rev-vdW-DF2 run on solid Ga2(OSiMe3)2Cl4, molecular crystal, space group P21/c, 2 formula units per primitive cell, hypothetical packing copied from the Al analogue (remark: this method missed its lab check on differences between like compounds; melting and decomposition are ignored; this method overstates metal-organics' vapor pressures, on average over tenfold; this functional's sublimation energies depend on the pseudopotentials) finished: log10 of the vapor pressure in Pa at 25 °C = -0.8, log10 of the vapor pressure in Pa at 75 °C = 1.8, log10 of the vapor pressure in Pa at 125 °C = 3.8, solid–vapour equilibrium temperature at 1 Torr = 355 K
r²SCAN+rVV10//rev-vdW-DF2 run on solid Fe(C6H5O)(C5H5) (C6H5O has SMILES [O-]C=C1C=CC=C1), molecular crystal structure, sp. gr. P212121, primitive cell containing 4 f.u. (remark: the same calculation in rev-vdW-DF2 missed its lab check on differences between like compounds; melting and decomposition are ignored) finished: log10 of the vapor pressure in Pa at 25 °C = -1.6, log10 of the vapor pressure in Pa at 75 °C = 0.9, log10 of the vapor pressure in Pa at 125 °C = 2.7, solid–vapour equilibrium temperature at 1 Torr = 381 K